## Al<sub>3</sub>AuNi<sub>2</sub>Zr<sub>3</sub> [P-62m]
r²SCAN results
NN Ni–Al separation: 2.51 angstrom
NN Au–Al separation: 2.62 angstrom
NN Zr–Ni separation: 2.80 angstrom

## C15H14BrN3O4 [P21]
r²SCAN+rVV10 results
C 2p electron count per atom (filled states): 2.6
occupied C 2p band center relative to the valence band maximum: -5.24 eV
H 1s electron count per atom (filled states): 0.7
occupied H 1s band center relative to the valence band maximum: -5.83 eV
O 2p electron count per atom (filled states): 4.4
occupied O 2p band center relative to the valence band maximum: -3.72 eV

## Ba2CrUS6 [C2/m]
r²SCAN results
calculated band-gap energy: 1.02 eV

## Bi<sub>2</sub>PmK<sub>3</sub>Se<sub>6</sub> [C2/m]
r²SCAN+rVV10 results
energy separation between the two highest valence bands: 0.14 eV